DFT results

Q: What does r2SCAN+rVV10 give for one Ne atom in amorphous Al3O3N network (static, min.-energy site, 1 cell, d(center–nearest atom) = 2.51 Å in pristine glass, min. contact d(Ne···O) = 2.61 Å) (remark: a learned potential made the glass)?
A: The net atomic charge on Ne (Bader) is -0.04 e, the largest atomic displacement u_max (glass atoms only) is 0.10 Å and the strain energy of the glass network is 0.03 eV.